DFT results

When GaAs in P63/mmc, No. 194 is calculated with DFT-LDA, the density of states within about 0.2 eV of the Fermi level is 0.414 states/eV per atom, the mean Fermi velocity is 9.102 10⁵ m/s and the energy relative to the zinc blende structure is 286.6 meV/atom.
When HfZr3P2 in I4mm is calculated with DFT-LDA, the density of states within about 0.2 eV of the Fermi level is 0.566 states/eV per atom.
When Ca6InGaO2 in Fm-3m, No. 225 (at a pressure of 2 GPa) is calculated with r2SCAN+SOC, the density of states within about 0.2 eV of the Fermi level is 0.659 states/eV per atom.
When Rh2Ni3 in Immm, No. 71 (biaxially strained by -1.5% in the (100) plane, cell otherwise fixed) is calculated with optB88-vdW, the density of states within about 0.2 eV of the Fermi level is 1.941 states/eV per atom, the spin polarisation near the Fermi level is -0.50 % and the largest spin moment on one atom is 0.223 μB.